NaMoO2 (R-3m): calculated and measured properties

Lattice constant a: measured: 2.92 Å (α-NaFeO2 type) | calculated: r2SCAN 2.836 Å; PBEsol 2.826 Å
Lattice constant c: measured: 17.12 Å (α-NaFeO2 type) | calculated: PBEsol 17.74 Å; r2SCAN 17.69 Å